| formula | system | theory | surface-normal dipole of the simulation cell at the TS minus that of the surface before reaction (positive outwards) [e Å] | Hirshfeld charge Q_Hirsh (reacting H, TS) [e] | Hirshfeld charge Q_Hirsh (reacting Zr, TS) [e] | outward dipole of the supercell after the reaction and removal of any gaseous by-product, minus that of the pre-reaction surface [e Å] |
|---|---|---|---|---|---|---|
| dimerized silicon (100)-(2×1) whose dimers each carry one hydrogen atom and one NH2 group, the latter always on the same side of the row | reaction N-H* + Zr(NMe2)4 → N-Zr(NMe2)3* + HNMe2 (first ligand exchange), 1.18 nm² supercell | r2SCAN+rVV10 | 0.19 | 0.05 | 0.94 | 0.31 |